CdHg₄Se₃Te₂ [#8], neutral Te-on-Se antisite defect (site 2 of 3), 30-atom cell, from the pure elements
functional: PET-OMAD-S (machine-learned potential)
formation energy E_f: 0.17 eV

Pd6Au5In [Immm]
functional: PET-OMat-S (machine-learned potential)
G_VRH: 32.93 GPa
Young's modulus (Voigt–Reuss–Hill average): 91.70 GPa
Poisson's ratio (Hill): 0.392
vL (polycrystal): 3.599 km s⁻¹
polycrystalline transverse sound velocity: 1.515 km s⁻¹
ΘD (elastic): 199.3 K

CaLaAuSn [F-43m], neutral Au-on-La antisite, 32-atom cell, from the pure elements
functional: SevenNet-0 (machine-learned potential)
formation energy E_f: 1.62 eV

Pa3As4 [I-43d], Sn substituting for As, 1 in 16
functional: HISS
N(E) within ~0.4 eV of EF: 0.832 states/eV per atom

CdPb₃Ta₄O₁₄ [#166]
functional: MACE-MPA-0+D3(BJ) (machine-learned potential)
polycrystalline transverse sound velocity: 3.022 km s⁻¹
ΘD (elastic): 418.2 K

Pb3S2I2 [C2/m]
functional: PBEsol
V/N: 33.8 Å3/atom

NaAuBr₂ [#166]
functional: LDA
effective mass of electrons: 0.42 m_e

SrMoF₆ [#225], (001)-oriented surface, 13.0 Å film
functional: r2SCAN
spin polarisation of the electronic states near the Fermi level: 100 %
maximum site-projected spin moment: 1.370 μB

CuAlTiS₄ [#74], neutral S vacancy (next to 1 Al, 1 Cu and 2 Ti), 28-atom cell, from the pure elements
functional: HSE06
remark: doubtful: it includes the strain energy of another functional's geometry
formation energy E_f: 2.63 eV

Cu₇GaAl₄ [#2], (001)-oriented surface, 6.3 Å film
functional: PET-OMat-S (machine-learned potential)
surface energy: 1.00 J m-2

strontium orthovanadate [#166], Al dopant on a vanadium site, 12.5% Al
functional: vdW-DF-cx
remark: doubtful: the cell's symmetry or starting geometry may have kept it from a lower structure
maximum site-projected spin moment: 0.480 μB

Sb₂SSeI₂ [#6], neutral S-on-I antisite defect (3-fold site), 24-atom cell, from the pure elements
functional: LDA
formation energy E_f: 1.33 eV

PtNi₂Cu₃Al₆ [#107]
functional: HSE12s
N(E) within ~0.4 eV of EF: 0.196 states/eV per atom
G_VRH: 67.91 GPa
Young's modulus (Voigt–Reuss–Hill average): 176.4 GPa
second-order elastic constant C11: 263.5 GPa
second-order elastic constant C12: 49.44 GPa
second-order elastic constant C13: 123.8 GPa

Ga₂Se₂Te [#109], In dopant on a Ga site, 1 in 12
functional: HSE06
computed maximum bandgap in the neighbourhood of the Fermi energy: 2.567 eV
computed electronic gap between occupied and empty levels: 2.567 eV

In₂Sn₇ [#162], (101̄0)-oriented surface, 4.9 Å film
functional: LDA
remark: doubtful: the cells may differ in a second way, such as a distortion that only some of them made, so their differences needn't come from the stated change
workfunction: 4.24 eV

Sc₂Zr₂BiAs [#107]
functional: HSE03
N(E) within ~0.4 eV of EF: 0.766 states/eV per atom